{"compound": "orthorhombic RbSmMo2O8", "space_group": "Pbcn, #60", "system": "point defect H_i", "method": "r2SCAN with HSE06 band edges", "number of unpaired electrons in the +1 charge state": 0.00, "number of unpaired electrons in the 0 charge state": 1, "number of unpaired electrons in the -1 charge state": 0.00}
{"compound": "monoclinic BaPd2Se4", "space_group": "P21/m, #11", "system": "(010)-oriented surface, outermost layer half a plane of PdSe2, subsurface BaPdSe2", "method": "r2SCAN+rVV10", "filled surface-state position with respect to the VB maximum [eV]": 0.24, "mean in-plane tensile surface stress [N/m]": 0.0}
{"compound": "MgSn2O5", "space_group": "Cmcm", "system": "Ce on Mg's site", "method": "r2SCAN with HSE06 band edges", "remark": "further charges may be stable", "(+/2+) thermodynamic transition level above the valence band edge [eV]": 2.78, "(+/2+) thermodynamic transition level below the conduction band edge [eV]": 0.82}
{"compound": "zircon-type hafnium(IV) silicate", "system": "P_Si-H_i complex", "method": "HSE06", "remark": "the host may rearrange around P_Si–H_i(-6); some electrons of P_Si–H_i(-6) may be the host's own; P_Si–H_i(-6) may not be converged; some electrons of P_Si(-5) may be the host's own; P_Si(-5) may not be converged", "E_bind for (P_Si–H_i)⁶⁻ formed from P_Si⁵⁻ + H_i⁻ (energy cost of separating the pair) [eV]": -0.17}
{"compound": "cation-ordered wurtzite Zn3WN4", "system": "point defect N_Zn, 4b (0.25, 0.33, 0.5)", "method": "r2SCAN with HSE06 band edges", "(2-/-) thermodynamic transition level above the valence band edge [eV]": 2.30, "(2-/-) thermodynamic transition level below the conduction band edge [eV]": 1.55, "(3-/2-) thermodynamic transition level above the valence band edge [eV]": 3.15, "(3-/2-) thermodynamic transition level below the conduction band edge [eV]": 0.70}
{"compound": "monoclinic CaMg(AsO4)F", "space_group": "C2/c, #15", "system": "point defect V_Ca", "method": "r2SCAN with HSE06 band edges", "(2-/-) thermodynamic transition level above the valence band edge [eV]": 2.33, "(2-/-) thermodynamic transition level below the conduction band edge [eV]": 3.99}
{"compound": "Mg(VxAl1−x)2O4 (x = 0.25)", "space_group": "I41/amd, #141", "system": "random solid solution", "method": "r2SCAN+U", "average magnitude of the local V spin moment (atomic spheres) [Bohr magnetons]": 1.53}
{"compound": "WMoS4", "space_group": "P-6m2", "system": "Re on Mo's site, in the growth that favours it most", "method": "r2SCAN+rVV10 with HSE06 band edges", "E_form at the VBM (q = +1) [eV]": 0.11, "E_form at the VBM (q = 0) [eV]": 1.02, "E_form at the VBM (q = -1) [eV]": 2.48}